First-principles data

compound; space group; method; remark; ΔE_f [eV per atom]
Zr2InZn; P4/mmm, No. 123; hybrid DFT (HSE06); -; -0.31
IrAuCu2; R3m; hybrid DFT (HSE06); -; 0.15
La2PtSi3; Imm2; TM; doubtful: it includes the strain energy of another functional's geometry; -1.02
In2SeI4; I4/mmm; DFT (r2SCAN); -; -0.39
Sc2Se2O6ClF; Pm, No. 6; SevenNet-l3i5 (machine-learned potential); -; -2.06
MgLa2TlN; P4/mmm, No. 123; SevenNet-l3i5 (machine-learned potential); -; -0.71
CdMg2O3; P-3m1, No. 164; DFT (r2SCAN); -; -2.39
PbHg4Se4Te; I-4m2, No. 119; DFT (LDA); -; -0.17
CaAg2SiS4; I-42m, No. 121; DFT (PBEsol); -; -0.82
Y4NS3; I4/mmm, No. 139; DFT (r2SCAN); -; -2.12
BaY2Si6; R-3m; PET-OMat-S (machine-learned potential); -; -0.39
RbIn2TlSe4; P-6m2; DFT (r2SCAN); -; -0.84
Zn2ScNO2; Cmc2_1, No. 36; hybrid DFT (HSE06); -; -1.71
Ca2Mg3Pd; R-3m, No. 166; hybrid DFT (HSE06); doubtful: it includes the strain energy of another functional's geometry; -0.32
HfTi3Ta4Ge4; I4mm; AM05; doubtful: it includes the strain energy of another functional's geometry; -0.51
BaMg2O3; Immm, No. 71; DFT (PBEsol); -; -2.67
Na4SSe; R-3m, No. 166; DFT (LDA); doubtful: it includes the strain energy of another functional's geometry; -1.11
CaSn2Sb; P4/mmm, No. 123; r²SCAN+D3(BJ); -; -0.43
VTe2; P-6m2, No. 187; r²SCAN+rVV10; -; -0.40
Cr2Ta2C3; C2/m, No. 12; PET-OMat-S (machine-learned potential); -; -0.42
LaCu5F8; I-4m2, No. 119; DFT (PBEsol); -; -1.77
La2TeS; R-3m, No. 166; DFT (r2SCAN); -; -2.15
CdZn3SiO6; R3m, No. 160; DFT (r2SCAN); -; -1.54
Al2B4N3P3; C222, No. 21; DFT (LDA); -; -0.55